Computed values

Formula  Space group  Case  Functional  Remark  Result
CdZn3S3Se  P3m1, No. 156  neutral Zn antisite on the Cd site (next to 1 S and 3 Se), 48 atoms per supercell, pure elements as reference  OFR2  doubtful: it includes the strain energy of another functional's geometry  defect formation energy -0.38 eV
SrY4Se5  C2/m, No. 12  -  HSE06  -  mean density of states in a window of roughly ±0.2 eV centred on EF 0.337 states/eV per atom
ZrTiSn2Te8  Cm, No. 8  -  r2SCAN+rVV10  -  enthalpy of mixing ΔH_mix from the Cmc21 end members TiSnTe4 and ZrSnTe4 1.705 meV atom⁻¹
FePdNi  I4mm  -  PBEsol+SOC  -  mean density of states in a window of roughly ±0.2 eV centred on EF 0.787 states/eV per atom; maximum site-projected spin moment 2.758 Bohr magnetons; largest absolute orbital contribution to an atom's magnetic moment 0.048 Bohr magnetons
Ba3SiO5  I4/mcm, No. 140  Br on the O site (next to 6 Ba), 1 of 20 replaced  MGGAC  -  total magnetic moment per cell 1.006 Bohr magnetons; maximum site-projected spin moment 0.038 Bohr magnetons
Fe5AgPt3Ni  Pmm2, No. 25  -  GAM  -  calculated band gap 0.00 eV
SrCaIn2Al2TeSe7  P1, No. 1  -  PBEsol  -  volume per atom 27.7 Å³ per atom
Hf2VS4Te2  C2/m, No. 12  two-dimensional crystal, 1L  BEEF-vdW  -  work function φ 5.69 eV
CaInClBr2  Cmcm, No. 63  (100) face, slab thickness = 8.5 Å  PBEsol  -  E_surf 0.29 J/m²
Ti3AlO  Cmcm  -  r2SCAN  -  unit cell dimension a 3.021 Å; lattice constant b 10.68 Å; cell length c 8.493 Å
Ta4Al5  I4/mmm, No. 139  Pb on the Al site (next to 8 Al and 4 Ta), 1 of 15 replaced  PBEsol  -  mean density of states in a window of roughly ±0.4 eV centred on EF 0.466 states/eV per atom
In2Bi2Te5  P-3m1, No. 164  Pb on the In site, 1 of 8 replaced  OFR2  doubtful: it includes the strain energy of another functional's geometry  substitutional energy -0.02 eV
NaGe6  Cmcm  -  r2SCAN  -  shear sound speed (polycrystalline) 2.148 km/s; Debye temperature derived from elastic moduli 254.5 K
ZrGaAl2  I4/mmm, No. 139  -  r2SCAN  -  mean density of states in a window of roughly ±0.4 eV centred on EF 0.304 states/eV per atom
Th2Fe17H3  R-3m  Ta substituting for Th, 1 in 4  MS-PBEl  doubtful: it includes the strain energy of another functional's geometry  substitutional energy 3.33 eV
Ca2TiNi3As4  C222  Si substituting for As (site 3 of 3), 1 in 12  PBEsol+DMFT  -  largest paramagnetic-state d-shell local moment at long times 0.165 Bohr magnetons; maximum instantaneous local moment of a d shell 1.645 Bohr magnetons